Calculated properties

When hexagonal MoP ((10-10) plane strained biaxially by +1.5%) is calculated with DFT (PBE), the density of electronic states g(E) within roughly 0.2 eV on either side of the Fermi level is 0.406 states/eV per atom, the Fermi-surface average of v_F is 5.981 10⁵ m/s, the polarization-averaged intraband plasma energy is 5.319 eV, the ρ_0λ averaged over transport directions is 11.41 10⁻¹⁶ Ω m², the E(ε) − E(0) is 8.725 meV/atom and the avg. in-plane stress (+ = tension) is 6.504 GPa. When intermetallic TiAgMoAl₅ (P4/mmm) is calculated with DFT (PBE), the density of electronic states g(E) within roughly 0.2 eV on either side of the Fermi level is 0.486 states/eV per atom, the degree of spin polarisation around E_F is 4.65 % and the maximum atom-resolved spin moment is 0.717 μB.